{"compound": "Co", "space_group": "No. 194", "system": "stretched along [2-1-10], otherwise unconstrained", "method": "DFT (PBEsol)", "lateral strain normal to both the tensile axis and [0001] at 1% elongation [%]": -0.4, "lateral strain normal to both the tensile axis and [0001] at 2.5% elongation [%]": -1.0, "lateral strain normal to both the tensile axis and [0001] at 5% elongation [%]": -2.1, "lateral strain normal to both the tensile axis and [0001] at 6.2% elongation [%]": -2.7, "lateral strain normal to both the tensile axis and [0001] at 7.5% elongation [%]": -3.3, "lateral strain normal to both the tensile axis and [0001] at 8.1% elongation [%]": -3.6}
{"compound": "ZnO", "system": "Li(Zn)–Li(Zn) complex, charge -1, spin 1/2, about C1 symmetry, nucleus: Zn with 4 O at 1.94 to 1.99 Å, 1.99 Å from the atom with the most spin", "method": "r2SCAN on HSE06 geometries", "remark": "the isotropic part lacks core polarization", "⁶⁷Zn Fermi contact parameter a [MHz]": -21.2, "Zn-67 anisotropic HFCC A_dip (A∥ = A_iso + 2A_dip) [MHz]": 3.12}
{"compound": "zinc-blende-type GaN alloyed with Zn and Sn at cation fractions of 12.5% and 12.5%, respectively", "system": "zero external stress, random alloy modelled by one Ga36Zn6Sn6N48 SQS", "method": "r2SCAN+rVV10", "effective number of nearest neighbors of N": 3.9, "average bond length of N [Å]": 1.969}
{"compound": "amorphous oxide of In and Ga in the atomic ratio 2:1", "system": "O atom (bonded to 4 In; 3.42 Å from the defect) at interstitial H (charge -1; as a hydroxyl; nearest metals In at 2.5 Å, In at 2.7 Å, In at 2.7 Å, In at 2.7 Å and In at 2.8 Å)", "method": "r2SCAN meta-GGA", "remark": "not checked against measurements; a learned potential made the glass; metals trap two of the electrons, and in HSE06 such forms are almost never as stable as charge +1; includes a lasting rearrangement of the glass; without the cell's charged background, about 0.2 eV higher per unit of positive charge; with the core hole its sign may differ", "initial-state O 1s binding energy relative to the average for oxygen in the defect-free film [eV]": 0.19, "O 1s binding energy shift in the initial-state approximation, relative to the same atom without the defect [eV]": -0.07}
{"compound": "Si", "space_group": "No. 227", "system": "arsenic interstitial at the 90° Shockley partial, Burgers vector 1/6⟨112⟩, line along ⟨110⟩, glide plane (111), core structure: glide set, with the double-period reconstruction, one defect per 15.4 Å of line", "method": "r2SCAN meta-GGA", "shortest bond length of As at the dislocation core in the 0 charge state [Å]": 2.33, "Loewdin partial charge of the arsenic atom at the dislocation core, for overall defect charge 0 [e]": -0.12, "distance from the dislocation core center to the most stable site, q = 0 [Å]": 0.6, "percentage excess in Voronoi volume, in the pristine core, at its preferred site in charge state 0 [%]": 0.2}
{"compound": "non-crystalline In–Ga–Zn oxide with [In]:[Ga]:[Zn] = 3:2:1", "system": "Zn atom (bonded to 5 O at 1.96 to 2.20 Å), quenched sample no. 6, free of defects", "method": "r2SCAN with semicore states", "remark": "such values missed their lab check; a learned potential made the glass", "electric quadrupole interaction constant C_Q(⁶⁷Zn) [MHz]": 31.1}
{"compound": "GaEt3 adsorbed on fluorinated bixbyite In2O3(111), with 3.4 bridging F per nm²", "system": "coverage 0.56 per nm², intact", "method": "r2SCAN+rVV10 in VASP", "remark": "not checked against measurements; at best metastable, as a reacted form is lower in r2SCAN+rVV10", "adsorbate binding energy Eb (more negative = stronger binding) [eV]": -1.43}
{"compound": "chlorinated monoclinic HfO2(-111), with 2.3 terminal Cl and 6.9 bridging Cl per nm²", "system": "surface Hf atom (bonded to 4 O and 3 Cl, and to O of the adsorbate; 1.9 Å below the adsorbate-free surface's top heavy atom) beside intact adsorbed MeOH, coverage 0.76 per nm²", "method": "r2SCAN ΔSCF on r2SCAN+rVV10 geometries", "remark": "its lab check passed, but had no case like this; its calibration, in a metal, may not carry over; less sure for a transition metal in a compound", "binding energy Eb of the hafnium 4f7/2 level with respect to the vacuum level of the surface without adsorbates (calibrated to one measured line) [eV]": 23.49}